Simulation summary

With PBEsol on HSE06 geometries, we obtain for a complex of a Mg substitutional on Ga and a N substitutional on O in β-Ga2O3 in C2/m, no. 12 (charge +3, spin 1/2, on the O site with 3 Ga at a mean 1.91 Å and the Ga site with 6 O at a mean 2.00 Å, about C1 symmetry, nucleus: Ga with 4 O at 1.77 to 1.98 Å, 2.58 Å from the atom with the most spin) a nuclear quadrupole coupling constant (NQCC) of gallium-69 of 50.0 MHz and a Voronoi spin population of the atom of 0.018 electrons.
With r2SCAN+rVV10 on rev-vdW-DF2 geometries, we obtain for an ordered monolayer of the silanetriol C2H8O3Si (O-H* + R-Si(OH)3 → O-Si(OH)2R* + H2O, R = ethyl) on 4H-SiC(0001), with one OH on each top Si atom (remark: this kind of calculation missed its lab check; on the hexagonally stacked one of this polytype's two terraces; the silanes aren't cross-linked) a grafting density giving the lowest per-molecule energy (of 3.49, 4.07 and 4.88) of 3.49 molecules/nm².
With PBEsol on HSE06 geometries, we obtain for a Cd substitutional on Si in zincblende Si0.5Ge0.5 in F-43m, no. 216 (an ordered alloy, charge 0, spin 1, about C3v symmetry, nucleus: Si with 4 Ge at 2.36 to 2.41 Å, 2.36 Å from the atom with the most spin, mean of 3 alike) (remark: the ground state is unsure; probably depends on the cell's size) a Voronoi spin population of the atom of 0.014 electrons.
With PBEsol, we obtain for the band of the bend of OH bonded to Al (one mode per cell) on hydroxylated α-Al2O3(0001) (5.1 terminal OH/nm², 5.1 bridging OH/nm²) (lateral cell size 1.4 nm²) (remark: not checked against measurements) an I_IR per cell (E ⊥ surface) of 500 km/mol.
Calculations on diffusion of interstitial Na in tetragonal W2N in I41/amd, no. 141 with r2SCAN yield a QTAIM (Bader) net atomic charge of Na at the saddle point of 0.64 e, a transition-state sodium magnetic moment of 0 μB, a saddle-point relaxation volume of 18.8 Å3, a shortest Na-W interatomic distance at the saddle point of 2.25 Å and a shortest Na-N interatomic distance at the saddle point of 2.30 Å.
With PBEsol on r2SCAN+rVV10 geometries, we obtain for a free-standing (101) film of 6 cation layers cut from tetragonal (P42/nmc) ZrO2 (indexed on a 3.6 × 3.6 × 5.2 Å cell, with 2 H2O taken up on each face, doped with 2 Al for Zr and 1 O vacancy per 45 Å² cell, dopants in the middle layers) (remark: not checked against measurements; the doped film is only metastable; sensitive to the arrangement of H) a size of the change in the vacuum-level discontinuity caused by doping of 0.57 eV.
With ωB97M-V//ωB97X-D3(BJ), we obtain for the gas-phase protolysis Ni(CH2CHCH2)Cp + (CH3)3CNH2 → Ni((CH3)3CNH)Cp + CH3CHCH2 (remark: this method missed its lab check on activation energies) a Δ‡H at 298 K (singlet PES, referenced to separated reactants) of 79.0 kJ mol⁻¹.
Calculations on a Si dangling bond back-bonded to three N atoms near the interface of Si3N4 on the polar faces of Al0.25Ga0.75N (1.0 Å into the amorphous Si3N4 from interface 2, the N face, (000-1), of Al0.25Ga0.75N against Si3N4, total charge 0, reaction: Si-H + HF → Si-F + H2) with r2SCAN+rVV10 + transition-state theory with a kT/h prefactor (remark: one path at one site in one model; not checked against measurements) yield a log10 of the forward rate constant (s⁻¹) from the ZPE-corrected barrier at 125 °C of -9.9, a log10 of the forward rate constant (s⁻¹) from the ZPE-corrected barrier at 400 °C of -0.3, a zero-point-corrected log10 of the reverse reaction rate in s⁻¹ at 125 °C of -8.7 and a zero-point-corrected log10 of the reverse reaction rate in s⁻¹ at 400 °C of 0.3.
Calculations on ZrCp(NMe2)3 adsorbed on hydroxylated monoclinic HfO2(001), with 7.6 bridging OH per nm² (undissociated, 0.95 molecules/nm²) with ωB97M-V//r2SCAN+rVV10 (remark: not checked against measurements; at best metastable, as a reacted form is lower in r2SCAN+rVV10) yield a binding energy to the surface (negative if bound) of -1.61 eV.
With rev-vdW-DF2, we obtain for subsurface interstitial Cl under the Si/Ti-terminated C54-TiSi2(131) surface (axes a < b < c, 1.4 Cl atoms/nm², most stable site 2.15 to 4.3 Å deep) (remark: a host atom moved far off its site; metastable, as a structure with a displaced host atom lies over 1 eV lower) a h_Cl above the clean-surface top atomic plane of -3.53 Å, a shortest Cl–Ti distance of 2.27 Å, a shortest Cl–Si distance of 2.34 Å and a net charge on chlorine (Bader partitioning) of -0.88 e.
With binary-encounter-Bethe (BEB) theory on Hartree-Fock orbitals with an ωB97M-V threshold, we obtain for gaseous PtI2 (name: platinum diiodide) (remark: not checked against measurements; its ionization threshold is unsure) an electron-impact total ionization cross section (TICS) at 10 eV of 0.0785 Å², an electron-impact total ionization cross section (TICS) at 12 eV of 1.16 Å², an electron-impact total ionization cross section (TICS) at 15 eV of 3.83 Å² and an electron-impact total ionization cross section (TICS) at 20 eV of 7.59 Å².
With ωB97M-V//r2SCAN+rVV10, we obtain for the reaction AsH2C(CH3)3(g) + Cl* → AsHC(CH3)3* + HCl(g) (exchange with a surface group; the molecule's H atom bonds to the surface group's Cl atom, and the rest of the molecule stays on the surface) at a surface Ga atom on otherwise unpassivated GaSb(110) surface (co-adsorbed H on an adjacent Sb, slab supercell with 1.58 nm² surface area per side) (remark: not checked against measurements) an energy of adsorption before reaction, with negative values for bound states of -1.27 eV, an E(separated products) − E(separated reactants) of 0.43 eV, an E_rxn with the gaseous product still adsorbed, relative to the separated reactants of -0.03 eV and an E_des of the gaseous product of 0.46 eV.
Calculations on AlN with dual cation substitution by Mg (8.33%) and Zr (8.33%) in the layered-hexagonal (h-BN-type) phase, layers held planar (in-plane cell vectors of the wurtzite phase's (0001) plane scaled by 0% biaxial strain, one special quasi-random Al40Mg4Zr4N48 cell) with r2SCAN+rVV10 (remark: not checked against measurements) yield a unit-cell parameter a of 3.174 Å and a c-axis lattice constant of 4.491 Å.
With HSE06-D3(BJ), we obtain for the band of the bend of OH bonded to Si (mixed with the Si-O stretch of OH bonded to Si; the lower in wavenumber of 2 such; one mode per cell) at the reacting site after the step O-H* + HfCl4 → O-HfCl3* + HCl on (0001) face of beta-Si3N4 carrying 6.0 OH sites and 6.0 NH sites per nm² (lateral cell size 1.5 nm²) (remark: such values missed their lab check in r2SCAN+rVV10; the product may have lower forms) a harmonic wavenumber of 853 cm-1.
Calculations on the etch step *Sn + *OH + HCl(g) + H2O(g) → *Sn-Cl + H2O(g) + H2O(g) (HCl turning OH into H2O, with H2O as the proton's relay) on hydroxylated rutile SnO2(110), with 4.7 terminal OH and 4.7 bridging OH per nm² (periodic slab with a lateral area of 1.29 nm²) with rev-vdW-DF2//r2SCAN+rVV10 (remark: not checked against measurements; sensitive to the slab's thickness) yield an energy of co-adsorption of both molecules prior to reaction (exothermic negative) of -0.96 eV, a net energy change from isolated reactants to isolated products of -0.35 eV, an energy of reaction from infinitely separated reactants to surface-bound products prior to desorption of -1.21 eV and a total desorption energy of the two gaseous products of 0.86 eV.
With r2SCAN+rVV10, we obtain for Pb-substituted Ruddlesden-Popper Sr5Ti4O13 (1 Pb on Sr sites per 2 f.u.) (unstressed, P1 symmetry, parent RP cell axes ordered a ≤ b) (remark: this method missed its lab check; the cell is polar, so this may be a frozen ferroelectric's response) a frequency of the soft mode polarized along a of 52 cm-1, a frequency of the soft mode polarized along b of 47 cm-1, a c-axis soft-mode frequency of 81 cm-1, a soft-mode dielectric strength normalised to the sum over all polar phonons (E ∥ a) of 0.24, a ratio of the soft-mode dielectric strength to the ionic permittivity along b of 0.53 and a fractional soft-mode contribution to ε_ion along c of 0.14.